DFT results

r2SCAN meta-GGA run on amorphous InGaZnO4 with a low mass density of 4.75 g cm⁻³, O atom (bonded to 2 In and 1 Ga; 3.92 Å from the defect) at an O vacancy (charge +2; the missing O was bonded to 3 In and 1 Ga; nearest metals In at 2.0 Å, In at 2.2 Å, Ga at 2.4 Å, In at 2.8 Å and Zn at 3.6 Å) (remark: not checked against measurements; a learned potential made the glass; includes a lasting rearrangement of the glass; without the cell's charged background, about 0.2 eV higher per unit of positive charge; with the core hole its sign may differ) finished: initial-state contribution to the O 1s binding energy shift from the average over O atoms in the defect-free film = -0.17 eV, initial-state contribution to the O 1s binding energy shift, referenced to the same atom with no defect present = 0.21 eV